Computed values

## Ga8Te3SeS4, sheet
DFT-HSE06 results
remark: doubtful: it includes the strain energy of another functional's geometry
ΔE_mix vs. isostructural 2D Ga2SeS and 2D Ga2TeS: 3.390 meV atom⁻¹